DFT results

Crystal & Space group & System & Method & Remark & Result \\
\hline
(110) Cr5W4 surface & I4/mmm & 12.6 Å film & r²SCAN & - & computed electronic band gap 0.00 eV \\
(100) Ge2Ru2Yb surface & I4/mmm & 10.5 Å film & r²SCAN & - & specific surface energy 1.90 J/m^2 \\
SrCa2YPt & P4/mmm & neutral Y interstitial, 30-atom cell, from the pure elements & r²SCAN & doubtful: the cell, or its vacuum, may be too small for this result & formation energy E_f 0.49 eV \\
La3Ni2N3P2 & I4/mmm & (100) surface, 5.7 Å film & vdW-DF3-opt2 & - & computed electronic band gap 0.00 eV \\
MgSr5Zn2 & Fmmm & - & GGA-PBEsol & - & unit-cell parameter a 12.16 Å; b 12.19 Å; cell parameter along the c axis 15.80 Å \\
GeSe8Si2Sn & C2 & - & HSE & - & unit-cell parameter a 8.536 Å; b 9.484 Å; cell parameter along the c axis 8.546 Å \\
Pd3S4Y & Pm-3n & Br-on-S substitution, 1 in 16 & HISS & - & N(E) within ~0.4 eV of E_F 0.247 states/eV per atom \\
strontium dioxide (SrO2) & Cmcm & - & HSE & - & computed minimum vertical band gap 4.817 eV \\
La6Pd12PtZn4 & Im-3m & far pair & r2SCAN+rVV10 & doubtful: it includes the strain energy of another functional's geometry & energy of the pair relative to the two isolated defects -0.005 eV \\
tetragonal zircon bismuth vanadium tetraoxide & - & P-on-O substitution, 1 in 24 & GGA-PBEsol & - & energy of substitution 5.85 eV \\
HgS4Te4Zn7 & P3m1 & neutral vacant S site (site 4 of 4), 48-atom cell & HSE03 & - & computed largest E_g near the Fermi energy 0.458 eV; computed ε(lowest unoccupied) − ε(highest occupied) 0.458 eV \\
SiN2 & Pa-3 & - & r2SCAN0 & - & computed largest E_g near the Fermi energy 8.081 eV; computed ε(lowest unoccupied) − ε(highest occupied) 8.081 eV \\
AgCu3Pt6Ti2 & Cm & - & r²SCAN & - & atomic volume 14.4 Å³ per atom \\
pseudobrookite-type dialuminium titanium pentaoxide & - & - & PBEsol+DMFT & - & largest long-lived d-shell local moment in the paramagnetic state 0.054 Bohr magnetons; largest unscreened (instantaneous) d-shell local moment 1.172 Bohr magnetons \\
LiN12Na2Nb3Sc6 & Fmm2 & - & HSE & - & volumetric mass density 4.728 g/cm³; average nearest-neighbor distance 2.071 Å; unit-cell parameter a 6.308 Å; b 9.036 Å; cell parameter along the c axis 18.96 Å; Li–neighbour distance averaged over the 6 closest atoms 2.271 Å \\
hR24-tungsten triboride & - & P-on-B substitution, 1 in 24 & r²SCAN & - & unit-cell parameter a 5.246 Å; cell parameter along the c axis 9.456 Å; mean dopant-site bond length (CN = 3) 1.882 Å; relative change in volume per atom 2.629 % \\